Computed values

Q: What does PBE give for Al2PbZr [Pmm2, #25]?
A: The density is 6.846 g/cm³, the mean distance to the nearest neighbour is 2.963 Å, the lattice constant a is 3.142 Å, the lattice constant b is 5.129 Å, the lattice constant c is 5.304 Å and the mean distance from the Pb site to its 12 nearest neighbours is 3.138 Å.

Q: What does LDA give for BaO6PbSrZr [Pmmm, #47]?
A: The density is 7.089 g/cm³, the mean distance to the nearest neighbour is 2.236 Å, the lattice constant a is 4.183 Å, the lattice constant b is 5.871 Å, the lattice constant c is 5.907 Å and the mean distance from the Pb site to its 6 nearest neighbours is 2.110 Å.

Task: estimate the PBEsol result for Ga2InP3 [Cmc21, #36].
Answer: density 4.430 g/cm³, mean distance to the nearest neighbour 2.384 Å, lattice constant a 11.80 Å, lattice constant b 6.817 Å, lattice constant c 6.468 Å and mean distance from the P site to its 4 nearest neighbours 2.418 Å

Task: estimate the PBEsol result for PdPtSi2 [Pmn21, #31].
Answer: density 10.04 g/cm³, mean distance to the nearest neighbour 2.428 Å, lattice constant a 3.539 Å, lattice constant b 5.563 Å, lattice constant c 6.008 Å and mean distance from the Pd site to its 10 nearest neighbours 2.662 Å

Task: estimate the PBE result for CrCuKN2 [P-4m2, #115].
Answer: density 3.905 g/cm³, mean distance to the nearest neighbour 2.158 Å, lattice constant a 3.548 Å, lattice constant c 6.169 Å and mean distance from the Cr site to its 4 nearest neighbours 1.997 Å

Task: estimate the LDA result for delta-titanium nitride.
Answer: density 5.650 g/cm³, mean distance to the nearest neighbour 2.087 Å, lattice constant a 4.174 Å and mean distance from the Ti site to its 6 nearest neighbours 2.087 Å
Experiment gives TiN (Fm-3m) a density of 5.4 g/cm³ (cubic, 293 K) and a = 4.25 Å (rock-salt, annealed at 1700 C).

Task: estimate the PBEsol result for Co2IP [R-3m, #166].
Answer: density 7.611 g/cm³, mean distance to the nearest neighbour 2.357 Å, lattice constant a 3.533 Å, lattice constant c 16.70 Å and mean distance from the Co site to its 3 nearest neighbours 2.202 Å

Task: estimate the PBE result for AgMo [Cmmm, #65].
Answer: density 10.29 g/cm³, mean distance to the nearest neighbour 2.661 Å, lattice constant a 3.465 Å, lattice constant b 4.039 Å, lattice constant c 4.700 Å and mean distance from the Mo site to its 14 nearest neighbours 2.974 Å

Q: What does PBE give for CZTSe [Aem2, #39]?
A: The density is 5.369 g/cm³, the mean distance to the nearest neighbour is 2.449 Å, the lattice constant a is 8.213 Å, the lattice constant b is 8.191 Å and the lattice constant c is 11.53 Å.
Measurements on Cu2ZnSnSe4 (tetragonal, I-4) find a density of 5.657 g/cm³ (single crystal, grown by chemical transport, X-ray density).

Q: What does PBE give for Al2Ni5Pt [R-3m, #166]?
A: The density is 9.288 g/cm³, the mean distance to the nearest neighbour is 2.440 Å, the lattice constant a is 4.081 Å, the lattice constant c is 20.17 Å and the mean distance from the Ni site to its first shell of neighbours is 2.575 Å.

Q: What does PBE+D3(BJ) give for H2LiN [P-421m, #113]?
A: The density is 1.368 g/cm³, the mean distance to the nearest neighbour is 1.291 Å, the lattice constant a is 3.580 Å, the lattice constant c is 4.349 Å and the shortest distance from Li to another atom is 2.067 Å.
Experiment gives H2LiN (tetragonal, I-4) a density of 1.178 g/cm³.

Q: What does PBE give for HfO8SiZr2 [Pmm2, #25]?
A: The density is 6.504 g/cm³, the mean distance to the nearest neighbour is 1.989 Å, the lattice constant a is 3.485 Å, the lattice constant b is 3.516 Å, the lattice constant c is 10.77 Å and the mean distance from the Si site to its 4 nearest neighbours is 1.915 Å.

Task: estimate the PBE result for CoMnPdPt [Pmmm, #47].
Answer: density 12.30 g/cm³, mean distance to the nearest neighbour 2.689 Å, lattice constant a 3.735 Å, lattice constant b 3.870 Å, lattice constant c 3.880 Å and mean distance from the Co site to its 12 nearest neighbours 2.707 Å

Task: estimate the LDA result for O10PTa2V [Pm, #6].
Answer: density 6.784 g/cm³, mean distance to the nearest neighbour 1.748 Å, lattice constant a 6.234 Å, lattice constant b 3.540 Å, lattice constant c 6.745 Å and β of the conventional cell 96.76 °

Task: estimate the r2SCAN result for B2Ga4N3Sb3 [Cm, #8].
Answer: density 5.794 g/cm³, mean distance to the nearest neighbour 2.007 Å, lattice constant a 18.27 Å, lattice constant b 3.021 Å, lattice constant c 7.361 Å and β of the conventional cell 93.04 °

Q: What does r2SCAN give for F6TaZr [Fm-3m, #225]?
A: The density is 4.484 g/cm³, the mean distance to the nearest neighbour is 2.057 Å, the lattice constant a is 8.301 Å and the mean distance from the Ta site to its 6 nearest neighbours is 2.051 Å.

Task: estimate the PBEsol result for MoN4NbTi2 [P4/mmm, #123].
Answer: density 7.242 g/cm³, mean distance to the nearest neighbour 2.113 Å, lattice constant a 3.026 Å, lattice constant c 8.531 Å and mean distance from the Nb site to its 6 nearest neighbours 2.139 Å

Q: What does rVV10 give for ReS2Se2Sn [Cm, #8]?
A: The density is 6.217 g/cm³, the mean distance to the nearest neighbour is 2.489 Å, the lattice constant a is 12.97 Å, the lattice constant b is 3.688 Å, the lattice constant c is 6.811 Å and the β of the conventional cell is 120.2 °.

Q: What does LDA give for InGe2TaO6 [Fm-3m]?
A: The density is 6.933 g/cm³, the mean distance to the nearest neighbour is 2.135 Å, the lattice constant a is 8.013 Å and the mean distance from the In site to its 6 nearest neighbours is 2.061 Å.

Task: estimate the PBE result for B2 CuTi (initial space group P4/mmm).
Answer: density 6.295 g/cm³, mean distance to the nearest neighbour 2.673 Å, lattice constant a 3.086 Å and shortest distance from Cu to another atom 2.673 Å
In the lab, CuTi (amorphous) shows a density of 6.25 g/cm³.

Task: estimate the PBE result for Br4GePb [C2/m, #12].
Answer: density 5.300 g/cm³, mean distance to the nearest neighbour 3.033 Å, lattice constant a 8.854 Å, lattice constant b 5.174 Å, lattice constant c 8.736 Å and β of the conventional cell 110.2 °

Q: What does PBE+D3(BJ) give for CuGaOSe [Pmm2] (at 2 GPa)?
A: The density is 6.314 g/cm³, the mean distance to the nearest neighbour is 2.161 Å and the mean distance from the Cu site to its 8 nearest neighbours is 2.652 Å.

Task: estimate the PBE result for HgMg2SeTe2 [I-4m2, #119].
Answer: density 4.970 g/cm³, mean distance to the nearest neighbour 2.732 Å, lattice constant a 4.550 Å, lattice constant c 18.84 Å and mean distance from the Mg site to its 4 nearest neighbours 2.722 Å

Task: estimate the r2SCAN result for γ-Si3N4 [Fd-3m] (+0.75% biaxial strain in the (001) plane).
Answer: density 3.995 g/cm³, mean distance to the nearest neighbour 1.806 Å, shortest distance from Si to its first shell of neighbours 1.780 Å, longest distance from Si to its first shell of neighbours 1.888 Å and strain normal to the (001) plane -0.528 %
As measured, unstrained Si3N4 (γ, spinel, Fd-3m) has a density of 4.03 g/cm³.

Task: estimate the PBEsol result for InScNiO4 [I4mm].
Answer: density 6.186 g/cm³, mean distance to the nearest neighbour 1.931 Å, lattice constant a 3.663 Å, lattice constant c 11.30 Å and mean distance from the In site to its first shell of neighbours 2.049 Å

Task: estimate the PBEsol result for CaCrCl5 [C2/c] (spins alternating (001) planes).
Answer: density 2.678 g/cm³ and mean distance to the nearest neighbour 2.366 Å

Task: estimate the PBEsol result for BaHfO6SrZr [F-43m, #216].
Answer: density 6.910 g/cm³, mean distance to the nearest neighbour 2.236 Å, lattice constant a 8.280 Å and mean distance from the Hf site to its 6 nearest neighbours 2.060 Å

Q: What does PBEsol give for Na2KCrF6 [Fm-3m]?
A: The density is 2.608 g/cm³, the mean distance to the nearest neighbour is 2.180 Å, the lattice constant a is 8.615 Å and the mean distance from the Cr site to its 6 nearest neighbours is 1.896 Å.

Q: What does r2SCAN give for hexagonal InNi2 [P63/mmc, #194]?
A: The density is 9.418 g/cm³, the mean distance to the nearest neighbour is 2.508 Å, the lattice constant a is 4.268 Å, the lattice constant c is 5.191 Å and the mean distance from the Ni site to its first shell of neighbours is 2.716 Å.
Experiment gives it a = 4.18, c = 5.13 Å (B82).

Task: estimate the PBE result for Al2N3Y [P-3m1, #164].
Answer: density 4.867 g/cm³, mean distance to the nearest neighbour 2.154 Å, lattice constant a 3.105 Å, lattice constant c 7.554 Å and mean distance from the Al site to its 6 nearest neighbours 2.126 Å

Q: What does PBEsol give for NaLaPb2O6 [P4/mmm]?
A: The density is 7.479 g/cm³, the mean distance to the nearest neighbour is 2.274 Å, the lattice constant a is 4.159 Å, the lattice constant c is 8.631 Å and the mean distance from the Pb site to its 6 nearest neighbours is 2.139 Å.

Task: estimate the PBE result for sodium bismuth sulfide [C2/m, #12].
Answer: density 5.035 g/cm³ and mean distance to the nearest neighbour 2.877 Å